An antimony-on-platinum substitution in potassium tetrachloroplatinate(II) in No. 123 (16.7% Sb-doped) was studied in GGA-PBE, where its unit-cell edge length a equals 7.208 Å, its c equals 4.214 Å, its average distance from the dopant site to its 4 nearest neighbors equals 2.661 Å and its relative variation of the volume per atom equals 1.410 %.

NiAgCu₂ in No. 11 was studied in GGA-PBEsol, where its average volume per atom equals 12.5 Å³/atom.

Ni₂HgSi(110) surface in No. 123 (film 8.1 angstroms in thickness) was studied in SevenNet-l3i5 (machine-learned potential), where its specific surface energy equals 0.55 J/m2.

Rb₂KScH₆(110) surface in No. 225 (film 6.5 angstroms in thickness) was studied in GGA-PBE, where its electron affinity χ equals 1.39 eV.

Within r²SCAN, a (001) slab of PtCu₂Al₂ (t_film ≈ 13 Å, surface ∥ parent {110}_tet, Ag replacing the outermost Cu) is found to have a D(E) averaged from about 0.2 eV below to about 0.2 eV above EF of 0.295 states/eV per atom.

Within r²SCAN, zirconium titanate(100) surface in No. 31 (film 5.8 angstroms in thickness) is found to have an electron affinity χ of 3.22 eV.

CoAgAl₂ in No. 123 was studied in GGA-PBE, where its D(E) averaged from about 0.2 eV below to about 0.2 eV above EF equals 0.319 states/eV per atom, its average band velocity magnitude at EF equals 6.846 10⁵ m/s, its spin polarization around the Fermi energy equals 13.71 % and its maximum local spin moment equals 0.539 μB.

Within GGA-PBE, a neutral C vacancy (3-fold site) in TlVC2 in R3m (28-atom cell) (remark: doubtful: the moment doesn't fit the electron count, so bands are partly filled on this k-mesh) is found to have a net spin magnetisation per cell of 1.053 μB and a maximum local spin moment of 0.232 μB.